First-principles data

crystal & symmetry & system & theory & remark & result \\
\hline
In8SiGe3O4 & C2 & - & DFT-PBEsol & - & calculated bandgap 0.00 eV \\
Zr3ON & R3c, rhombohedral & - & DFT-HSE06 & doubtful: it includes the strain energy of another functional's geometry & formation energy from the elements -1.90 eV/atom \\
Hg2AsCl2 & C2/m, monoclinic & neutral Hg vacancy defect (Vac_Hg) (next to 1 As and 1 Cl), 40-atom host supercell, chemical potentials taken from the elemental phases & DFT-HSE06 & doubtful: it includes the strain energy of another functional's geometry & ΔE_f 3.63 eV \\
Ag2CuSbTe4 & I-42m, tetragonal & (100) surface, 15.5 Å thick layer & DFT-r2SCAN & - & mean NN distance 2.662 angstrom; slab thickness between the outermost nuclei 15.64 angstrom; separation of the closest pair of atoms 2.560 angstrom \\
Cs2VF4 & I4/mmm, tetragonal & (001) surface, 14.6 Å thick layer & r2SCAN+D3(BJ)-ATM & not the ground state & specific surface energy 0.18 J m-2 \\
HfZr2 & P6/mmm, hexagonal & (10-10) surface, 8.6 Å thick layer & r2SCAN+SOC & - & specific surface energy 2.13 J m-2 \\
Rh4NiIn5 & P4/mmm, tetragonal & (110) surface, 4.4 Å thick layer & DFT-HSE06 & - & density of states N(E) averaged over approximately E_F ± 0.2 eV 0.361 states/eV per atom \\
TaPd6Al & P4/mmm, tetragonal & - & DFT-r2SCAN & - & unit-cell edge length a 3.911 angstrom; cell length c 7.793 angstrom; calculated density 11.79 g/cc; mean NN distance 2.755 angstrom; mean separation ⟨d⟩ between palladium and its 12 closest neighbors 2.762 angstrom \\
WRhAl2 & Cmmm, orthorhombic & - & DFT-r2SCAN & - & bulk modulus B_0 206 GPa \\
RhPtCu2 & P4/mmm & Ni substituting for Pt, 1 in 8 & DFT-PBEsol & - & density of states N(E) averaged over approximately E_F ± 0.4 eV 1.375 states/eV per atom; spin polarization P close to the Fermi level -5.31 %; net magnetic moment of the simulation cell (spin only) 2.015 μ_B; largest local spin magnetic moment μ_spin 0.339 μ_B \\
TaV2SnS8 & P2/m, monoclinic & In-on-vanadium substitution (In_V) (site 2 of 2), on 1 of 4 sublattice sites & SCAN+rVV10 & doubtful: it includes the strain energy of another functional's geometry & energy of substitution 1.95 eV \\
Pt2AuCu5 & I4/mmm, tetragonal & - & r2SCAN-L & - & calculated bandgap 0.00 eV \\
YScTa2Ir4Sb2P2 & Pm, monoclinic & - & DFT-HSE06 & - & calculated density 11.32 g/cc; mean NN distance 2.555 angstrom; unit-cell edge length a 6.088 angstrom; length of lattice vector b 4.329 angstrom; cell length c 8.743 angstrom; lattice parameter β (conventional cell) 90.26 deg \\
Ca3Mn2O7 & Cmc21 & - & DFT-r2SCAN & not the ground state & largest local spin magnetic moment μ_spin 2.585 μ_B \\
BaPdP & P6_3/mmc, hexagonal & (11-20) surface, 8.3 Å thick layer & DFT-PBEsol & - & density of states N(E) averaged over approximately E_F ± 0.2 eV 0.782 states/eV per atom \\
Heusler FeCo2Ga & - & Ge-on-Ga substitution (Ge_Ga), on 1 of 8 sublattice sites & MACE-MPA-0 (machine-learned potential) & - & energy of substitution 0.18 eV \\
Nb3Mo2CrN6 & C2/m, monoclinic & - & DFT-PBEsol & not the ground state; doubtful & unit-cell edge length a 12.30 angstrom; length of lattice vector b 2.851 angstrom; cell length c 7.488 angstrom; calculated density 8.476 g/cc; mean NN distance 2.126 angstrom; lattice parameter β (conventional cell) 115.2 deg \\
ordered Mg0.25Zn0.75InAsSe & R3m, rhombohedral & - & PET-OMat-S (machine-learned potential) & - & formation energy from the elements -0.49 eV/atom \\
KBiSeTe & R3m, rhombohedral & - & DFT-r2SCAN & - & formation energy from the elements -0.82 eV/atom \\
ordered MoS0.25Se0.5Te1.25 & P3m1, trigonal & neutral Mo vacancy defect (Vac_Mo) (site 1 of 4), 36-atom supercell & r2SCAN+rVV10 & - & avg. 1NN radial relaxation around the defect (+ outward, − inward) 0.057 angstrom; maximum atomic displacement in the host lattice 0.247 angstrom \\
AuSn4Sb & C2/c, monoclinic & (001) surface, 8.8 Å thick layer & DFT-r2SCAN & - & density of states N(E) averaged over approximately E_F ± 0.2 eV 0.473 states/eV per atom \\
Mn2FeSn & F-43m, cubic & - & PBEsol+DMFT & - & max. long-lived d moment (PM state) 3.466 μ_B; instantaneous d-shell moment (maximum over sites) 3.638 μ_B \\
Ba2AgAuAs2 & P-6m2 & (11-20) surface, 4.5 Å film & DFT-PBEsol & - & calculated direct gap E_g,dir 0.665 eV \\
ordered Mg0.6Hg0.4Se & I-4m2, tetragonal & - & DFT-PBEsol & - & elastic stiffness constant C13 43.24 GPa; elastic stiffness constant C33 56.16 GPa; elastic stiffness constant C44 21.67 GPa; VRH Poisson's ratio 0.364; polycrystalline P-wave velocity 3.584 km s⁻¹; transverse sound velocity v_t of the polycrystalline aggregate 1.656 km s⁻¹ \\